Calculated properties

Compound, Symmetry, System, measured, Method, Remark, Electron affinity [eV]
KCNS, Pbcm, "(010) surface, 16.4 Å film", -, r²SCAN+rVV10, -, 1.63
ordered Ca₂Si₀.₅Ge₀.₅(101) surface, "P4/mmm, No. 123", 8.2-Å-thick slab, -, PBE0@PBE, -, 1.51
ZnHgCdTe₃(100) surface, "Imm2, No. 44", 4.5-Å-thick slab, -, HSE06@PBE, -, 3.22
Zn2SeTe, P3m1, "(11-20) surface, 6.2 Å film", -, DFT (LDA), -, 3.76
rock-salt RbF(001) surface, -, 17.2-Å-thick slab, -, DFT-r2SCAN, -, 0.37
rhombohedral BiI₃, -, "sheet, 1-layer", -, HSE06@PBE, -, 3.67
BiSbSe₃, -, "substitutional arsenic impurity at the bismuth site in a sheet, 1 out of 7", -, DFT-PBEsol, -, 5.01
galena (PbS), Fm-3m, "(001) surface, 17.7 Å film", PbS (Fm-3m): electron affinity 4.6 eV (300 K), DFT-PBEsol, -, 3.54
InLiO₂(11-20) surface, "R-3m, No. 166", 9.5-Å-thick slab, -, DFT-r2SCAN, -, 3.64
Al₂O₃, -, "(0001) film, ca. 9 Å thick, outermost aluminum exchanged for scandium", -, DFT-PBEsol, -, 1.05
BN, "P-6m2, No. 187", "sheet, 3L", "BN (cubic, F-43m): electron affinity -0.3 eV", r²SCAN+rVV10, -, 1.02
CuPt-ordered InGaP2, R3m, "(11-20) surface, 4.0 Å film", -, DFT (LDA), -, 4.53
GaBaLiP₂(100) surface, "I-4m2, No. 119", 4.0-Å-thick slab, -, PBE+D3, -, 2.64
ZrSe2, -, sheet, -, HSE06@PBE, -, 4.69
CdO, -, "(001) film, about 12 Å thick, with Mg for the outermost Cd", -, revPBE, -, 4.20
ScAlO3, C2/m, "(001) surface, 6.4 Å film", -, RPBE, -, 2.13
ZnGeN₂(11-20) surface, "R3m, No. 160", 9.6-Å-thick slab, -, DFT-PBE, -, 4.94
ordered Cd₀.₅Zn₀.₅O(11-20) surface, "P3m1, No. 156", 10.1-Å-thick slab, -, DFT-PBEsol, -, 5.14
AlGa₂P₃(010) surface, "Imm2, No. 44", 11.7-Å-thick slab, -, PBE0@PBE, -, 3.76
ordered PtSe₀.₂₅S₁.₇₅, "P3m1, No. 156", "sheet, 3L", -, DFT-r2SCAN, doubtful, 5.11
SnPbTe₃(11-20) surface, "R3m, No. 160", 4.3-Å-thick slab, -, DFT-PBE, -, 4.71
PdSeS(010) surface, "P2₁/c, No. 14", 5.7-Å-thick slab, -, vdW-DF2, -, 4.92
BiIn, -, "(100) film, ca. 7 Å thick, outermost bismuth exchanged for phosphorus", -, DFT-PBEsol, -, 4.38
Sn₃Rb(0001) surface, "P6₃/mmc, No. 194", 5.4-Å-thick slab, -, DFT-PBEsol, -, 2.96